{"compound": "SiC", "space_group": "P63mc", "system": "N on Si's site at the Si core of the basal 90° Shockley partial, 4H polytype, Burgers vector 1/3⟨1-100⟩, line along ⟨11-20⟩, glide plane (0001), core structure: glide set, with the double-period reconstruction, one defect per 12.3 Å of line", "method": "r2SCAN meta-GGA", "distance from N to its nearest atom (in the bulk, charge +1) [Å]": 1.67, "Löwdin charge of N (in the bulk, charge +1) [e]": 0.05}